At the GGA-PBEsol level, orthorhombic CsRbAu2O4 (#38) (remark: doubtful) shows a m_h* (harmonic average over directions) of 2.025 m_0. According to GGA-PBEsol, YScGeO5 (C2/c) has a m_h* (harmonic average over directions) of 1.042 m_0 and a highest Gamma-point phonon wavenumber of the calculated cell of 789.7 cm⁻¹. According to GGA-PBEsol, orthorhombic LiZrNO (#59) (remark: doubtful) has a m_h* (harmonic average over directions) of 0.456 m_0. According to GGA-PBEsol, orthorhombic Mg3Hf2TiIr3Ga3 (#44) (remark: doubtful) has a m_h* (harmonic average over directions) of 0.603 m_0. At the r2SCAN meta-GGA level, tetragonal Ga2GeSe (#122) shows a m_h* (harmonic average over directions) of 0.131 m_0. At the DFT-LDA level, orthorhombic CdZn4Se3Te2 (#44) shows a m_h* (harmonic average over directions) of 0.175 m_0. At the GGA-PBEsol level, tetragonal BaGa2SiN4 (#121) (remark: doubtful: the gap is so narrow that the bands may be inverted) shows a m_h* (harmonic average over directions) of 0.834 m_0. At the r2SCAN meta-GGA level, orthorhombic Cd4PbS3Se2 (#44) shows a m_h* (harmonic average over directions) of 2.278 m_0. According to optB88-vdW, orthorhombic GaTaO4 (gallium orthotantalate) (#65) has a m_h* (harmonic average over directions) of 1.822 m_0. According to GGA-PBEsol, tetragonal RbSrH2F (#123) has a m_h* (harmonic average over directions) of 0.760 m_0, a Hill shear modulus of 16.59 GPa, a polycrystalline Young's modulus (Hill) of 41.20 GPa, an elastic tensor component C11 of 48.81 GPa and an elastic tensor component C12 of 5.49 GPa. At the vdW-DF level, monoclinic SrSnSe2 (#8) shows a m_h* (harmonic average over directions) of 0.183 m_0. At the r2SCAN meta-GGA level, tetragonal Cu2AlBSe4 (#82) shows a m_h* (harmonic average over directions) of 0.497 m_0. At the r2SCAN meta-GGA level, triclinic BaSrB2O5 (#1) (remark: doubtful) shows a m_h* (harmonic average over directions) of 3.854 m_0. At the rVV10 level, Pt2Si2S5O (Cm) shows a m_h* (harmonic average over directions) of 1.287 m_0, a Hill shear modulus of 13.93 GPa, a polycrystalline Young's modulus (Hill) of 36.53 GPa, a highest Gamma-point phonon wavenumber of the calculated cell of 545.5 cm⁻¹ and a ν_VRH of 0.311. According to mTASK, CaBi2O6 (P-31m) has a m_h* (harmonic average over directions) of 3.918 m_0. According to r2SCAN meta-GGA, orthorhombic HgZn3S2Se2 (#35) has a m_h* (harmonic average over directions) of 0.296 m_0. According to MS-PBEl, rhombohedral CdGaSbS (#160) has a m_h* (harmonic average over directions) of 0.088 m_0. According to GGA-PBEsol, tetragonal K2TeBr4I2 (#87) has a m_h* (harmonic average over directions) of 1.036 m_0, a Hill shear modulus of 5.30 GPa, a polycrystalline Young's modulus (Hill) of 13.76 GPa, an elastic tensor component C11 of 16.65 GPa and an elastic tensor component C12 of 5.10 GPa. According to r2SCAN meta-GGA, CsTlCuAgBr3Cl (P1) has a m_h* (harmonic average over directions) of 1.674 m_0, a highest Gamma-point phonon wavenumber of the calculated cell of 370.0 cm⁻¹ and an alloy formation enthalpy from the P1 parent compounds CsTlCu2Br3Cl and CsTlAg2Br3Cl of -5.634 meV atom⁻¹. According to DFT-LDA, orthorhombic Ag3NbSe2Te2 (#35) has a m_h* (harmonic average over directions) of 0.506 m_0. According to MS0, rhombohedral Mg2Pb2SnS5 (#160) has a m_h* (harmonic average over directions) of 0.304 m_0. According to LAK, rhombohedral PbP2Te4 (#166) has a m_h* (harmonic average over directions) of 0.249 m_0. At the TASK level, Pb2CdSnTe4 (R3m) shows a m_h* (harmonic average over directions) of 0.269 m_0. According to GGA-PBEsol, trigonal BeZn7S5Se3 (#156) has a m_h* (harmonic average over directions) of 0.389 m_0, a Hill shear modulus of 34.14 GPa, a polycrystalline Young's modulus (Hill) of 88.88 GPa, an elastic tensor component C11 of 122.2 GPa and an elastic tensor component C12 of 55.51 GPa. According to r2SCAN meta-GGA, monoclinic FrCs2I3Cl6 (#12) (remark: doubtful) has a m_h* (harmonic average over directions) of 1.524 m_0. According to mBEEF, tetragonal MgCu2SiS4 (#121) has a m_h* (harmonic average over directions) of 0.867 m_0. According to N12, tetragonal MgAc2O4 (#139) has a m_h* (harmonic average over directions) of 1.559 m_0, a Hill shear modulus of 80.82 GPa, a polycrystalline Young's modulus (Hill) of 203.8 GPa, an elastic tensor component C11 of 255.9 GPa and an elastic tensor component C12 of 66.35 GPa. According to PBEsol+D3, monoclinic Li3ClIBr (#9) (remark: doubtful) has a m_h* (harmonic average over directions) of 1.589 m_0. According to r²SCAN+D3(BJ)-ATM, Cd2GeSiN4 (I-4) has a m_h* (harmonic average over directions) of 1.088 m_0. At the r²SCAN+D3(BJ)+SOC level, monoclinic CdHgZn2Te2Se2 (#3) shows a m_h* (harmonic average over directions) of 0.138 m_0 and an alloy formation enthalpy from the P-42m parent compounds CdHgZn2Se4 and CdHgZn2Te4 of 16.96 meV atom⁻¹. At the r²SCAN+D3(BJ) level, monoclinic Na2YInO4 (#10) (remark: doubtful) shows a m_h* (harmonic average over directions) of 1.397 m_0. According to WC, trigonal ZrSiC2 (#156) has a m_h* (harmonic average over directions) of 0.337 m_0.